First-principles data

formula	symmetry	system	theory	remark	result
α-quartz GeO2	P3121	Al on Ge's site next to Si on Ge's site, charge +1, spin 1, about C1 symmetry, nucleus: Ge with 4 O at 1.71 to 1.86 Å, 1.86 Å from the atom with the most spin	DD-PBE0 on HSE06 geometries	-	quadrupole coupling eQVzz/h of ⁷³Ge -62.1 MHz; net spin on the atom (in its Voronoi cell) -0.010 electrons
alpha-Al2O3	-	substitutional F on the O site paired with substitutional Ge on the Al site, charge +1, spin 1/2, about C1 symmetry, nucleus: Ge with 5 O at 1.88 to 2.13 Å, part of the defect and with the most spin	HSE	this charge is never the stable one	quadrupole coupling eQVzz/h of ⁷³Ge 23.6 MHz; field-gradient asymmetry η 0.77; net spin on the atom (in its Voronoi cell) 0.445 electrons; net s spin on the atom (in its PAW sphere) 0.338 electrons; net p spin on the atom (in its PAW sphere) 0.096 electrons; net d spin on the atom (in its PAW sphere) 0.003 electrons